Calculated properties

r2SCAN+rVV10 shifted to the HSE06 gap run on monoclinic C17H18O4S (P2_1, No. 4) finished: nb(589 nm) = 1.66, refractive index at 589 nm for light polarized at 10° to a = 1.76, principal refractive index at 589 nm (axis inclined 13° to c) = 1.87
r2SCAN+rVV10 shifted to the HSE06 gap run on monoclinic C2H8AuClN4S2 (C2/c, No. 15) finished: refractive index at 589 nm for light polarized at 28° to a = 1.78, nb(589 nm) = 2.06, principal refractive index at 589 nm (axis inclined 38° to c) = 2.10
r2SCAN shifted to the HSE06 gap run on monoclinic Ir2O7Sr3 (P2/c, No. 13) finished: refractive index along the c axis at 589 nm = 0.54, nb(589 nm) = 0.56, refractive index at 589 nm normal to the bc plane = 2.43
r2SCAN+rVV10 shifted to the HSE06 gap run on monoclinic C5H8N4O (P2_1/c, No. 14) finished: nb(589 nm) = 1.59, refractive index at 589 nm for light polarized almost perpendicular to the bc plane = 1.63, principal refractive index at 589 nm (axis inclined 5° to c) = 1.91
r2SCAN+rVV10 shifted to the HSE06 gap run on monoclinic Ga2I4Sr (C2/m, No. 12) finished: refractive index n for 589 nm light polarised almost normal to the a–b plane = 2.34, nb(589 nm) = 2.38, refractive index at 589 nm for light polarized at 9° to a = 2.39
r2SCAN+rVV10 shifted to the HSE06 gap run on orthorhombic Cs2P2Si (Ibam, No. 72) finished: refractive index at 589 nm for light polarized along a = 2.43, nb(589 nm) = 2.46, refractive index along the c axis at 589 nm = 2.82
r2SCAN+rVV10 shifted to the HSE06 gap run on monoclinic Ba3P4Sn2 (C2/c, No. 15) finished: principal refractive index at 589 nm (axis inclined 7° to c) = 3.22, nb(589 nm) = 2.91, refractive index at 589 nm for light polarized almost perpendicular to the bc plane = 3.47
r2SCAN shifted to the HSE06 gap run on monoclinic Ac2O6Os (P2_1/c, No. 14) finished: refractive index at 589 nm for light polarized at 16° to a = 2.26, nb(589 nm) = 2.31, principal refractive index at 589 nm (axis inclined 48° to c) = 2.62
r2SCAN+rVV10 shifted to the HSE06 gap run on monoclinic GaInSe3 (Cc, No. 9) finished: principal refractive index at 589 nm (axis inclined 29° to c) = 2.93, nb(589 nm) = 2.96, refractive index at 589 nm for light polarized at 50° to a = 3.06
r2SCAN+U+rVV10 shifted to the HSE06 gap run on monoclinic Cl6CrCuTl (C2, No. 5) finished: refractive index at 589 nm for light polarized at 36° to a = 2.01, nb(589 nm) = 2.15, principal refractive index at 589 nm (axis inclined 39° to c) = 2.23
r2SCAN+rVV10 shifted to the HSE06 gap run on triclinic C16H24N6O6S2 (P-1, No. 2) finished: principal refractive index at 589 nm (axis inclined 33° to c) = 1.56, refractive index at 589 nm for light polarized at 39° to a = 1.78, n(589 nm) at 39° from the b axis = 1.85
r2SCAN shifted to the HSE06 gap run on orthorhombic Ca2N3Pa (Immm, No. 71) finished: refractive index at 589 nm for light polarized along a = 2.81, nb(589 nm) = 2.74, refractive index along the c axis at 589 nm = 2.54
r2SCAN+rVV10 shifted to the HSE06 gap run on trigonal F2O6P2Pt (P-3, No. 147) finished: ordinary index no at 589 nm (E ⊥ c) = 1.86, refractive index along the c axis at 589 nm = 1.76
r2SCAN shifted to the HSE06 gap run on tetragonal Nb4Pt5Sn5 (I-4, No. 82) finished: ordinary index no at 589 nm (E ⊥ c) = 6.15, refractive index along the c axis at 589 nm = 6.07
r2SCAN shifted to the HSE06 gap run on triclinic B12Ba8Ga10O41 (P-1, No. 2) finished: principal refractive index at 589 nm (axis inclined 48° to c) = 1.68, refractive index at 589 nm for light polarized at 31° to a = 1.71, n(589 nm) at 11° from the b axis = 1.73
r2SCAN+rVV10 shifted to the HSE06 gap run on triclinic C25H30Cl2FeN6O8 (P1, No. 1) finished: refractive index at 589 nm for light polarized at 12° to a = 1.69, n(589 nm) at 5° from the b axis = 1.78, refractive index n for 589 nm light polarised almost normal to the a–b plane = 1.81